Simulation summary

* Ni/W(110) (single adatom, 1.5% biaxial compression): r2SCAN+rVV10 shortest adatom–W bond length at the saddle point of the hop with the lowest activation energy 2.34 Å, height above the topmost atom of the clean surface at the saddle point of the lowest-barrier hop 1.88 Å, Bader charge in the transition state (TS) of the easiest hop -0.30 e, unsigned Hirshfeld spin moment of the adatom in the transition state for the easiest hop 0.00 Bohr magnetons